DFT results

DFT-PBEsol run on CsLiPdH₂ (space group No. 107) finished: enthalpy of formation = -0.2 eV atom⁻¹
DFT-PBEsol run on In₂Ga₂AsSb₂P (space group No. 6) finished: enthalpy of formation = -0.1 eV atom⁻¹
DFT (LDA) run on rock-salt CsF (space group No. 225), uniaxial [001] strain of -0.8% finished: ΔE vs. the undeformed cell = 0.326 meV per atom, uniaxial normal stress (compression negative) = -0.574 GPa
DFT-PBEsol run on RbCl₂F (space group No. 123), uniaxial [100] strain of +1% (remark: without LO-TO splitting) finished: highest optical phonon frequency at Γ = 442 cm^-1